Computed values

Task: estimate the r²SCAN+rVV10 result for a surface O atom (bonded to Ga, and to W of the adsorbate; 0.5 Å below the adsorbate-free surface's top heavy atom) beside the adsorbed product of the step O-H* + O-W(NtBu)2(NMe2)* → (O)2W(NtBu)2* + HNMe2 (earlier: W(NtBu)2(NMe2)2 binds at O-H and loses NMe2 as HNMe2) on InGaZnO4 (amorphous, 6.9 surface OH per nm²) (adsorbed at an areal density of 0.86/nm²) (remark: one small patch, and a learned potential made the glass; the surface is metastable, as it has a lower form; the product may have lower forms).
Answer: bond length O-Ga 1.84 Å and bond length O-W (to the adsorbate) 1.87 Å